Computed values

r2SCAN on HSE06 geometries run on 4H-SiC (No. 186), Ni substituting for Si, 4H polytype, charge -2, spin 1, on the hexagonal site of Si, about C3v symmetry, nucleus: C with 4 Si at 1.87 to 1.91 Å, 4.74 Å from the atom with the most spin, mean of 3 alike (remark: in a test radical the isotropic part was over 25% off the all-electron value) finished: ¹³C isotropic hyperfine parameter a_iso = 0.91 MHz, b(¹³C) (where A∥ = a + 2b) = 0.29 MHz
PBEsol on HSE06 geometries run on diamond (C), substitutional Cu dopant, charge +1, spin 1, about C3v symmetry, nucleus: C with 4 C at 1.52 to 1.55 Å, 3.92 Å from the atom with the most spin, mean of 6 alike finished: ¹³C isotropic hyperfine parameter a_iso = 11.1 MHz, b(¹³C) (where A∥ = a + 2b) = 2.34 MHz, Voronoi spin population of the atom = 0.034 electrons